Formula; Space group; Case; Theory; Result
Hf-Zr-Pt-Cu compound Hf₃Zr₃PtCu; R3; -; HSE06 hybrid DFT; volume per atom 19.9 Å^3/atom
Zn₃GeS₂Se₂; Cmmm; -; DFT (PBEsol); "reflectivity at 589 nm 39.34 %; real part of the complex refractive index at 589 nm 3.509; absorption index k at 589 nm 1.675; real part of the complex refractive index at 193 nm 1.151; absorption index k at 193 nm 2.071"
potassium rubidium magnesium phosphide (K₃RbMgP₂); R3m; -; DFT (PBEsol); volume per atom 36.7 Å^3/atom
lutetium copper oxide (LuCuO₂); R-3m; uniaxial strain ε = -0.8% along [1-100]; HSE06 hybrid DFT; computed energy gap 3.84 eV